a-SiO2 slab with 4.1 surface OH per nm², tricarbonyl(trimethylenemethane)ruthenium adsorbed on a full inhibitor layer of tris(dimethylamino)(methyl)silane (bound by SiMe(NMe2)3 + H* → SiC5H15N2* + C2H7N; 1.4 per nm²), less one molecule per cell,, 1.45 nm² supercell, gas pressure 10 Pa by transition-state theory on HSE06-D3(BJ)//r²SCAN+rVV10 (remark: not checked against measurements; one patch of a glass that a learned potential made; the slab has a lower form; with estimated vibrations) → log10(equilibrium coverage) of the molecularly adsorbed species at 250 °C, as a fraction of sites and with reactions neglected -6.3